{"compound": "a-SiO2 with 4.1 OH/nm²", "system": "etch step (*O)3Si(OH) + HCl(g) → (*O)2SiCl(OH) + *OH (HCl breaking the Si-O back bond), at a site where one Si atom starts bonded to O at 1.59, O at 1.61, O at 1.64, O at 1.65 Å, 1.45 nm² cell", "method": "transition-state theory on r2SCAN+rVV10", "remark": "this method missed its lab check on barriers; one patch of a glass that a learned potential made; one site of one small amorphous model; the surface is metastable, as it has a lower form", "log10 of the rate per vacant site in s⁻¹ for barrier crossing from the gas phase, 1 Torr and 25 °C": -11.7, "log10 of the rate per vacant site in s⁻¹ for barrier crossing from the gas phase, 1 Torr and 250 °C": -5.8, "log10 of the rate per vacant site in s⁻¹ for barrier crossing from the gas phase, 1 Torr and 600 °C": -2.6, "log10 of the rate coefficient in s⁻¹ for crossing the activation barrier from the adsorbed state, 25 °C": -9.8, "log10 of the rate coefficient in s⁻¹ for crossing the activation barrier from the adsorbed state, 250 °C": -0.4, "log10 of the rate coefficient in s⁻¹ for crossing the activation barrier from the adsorbed state, 600 °C": 4.6}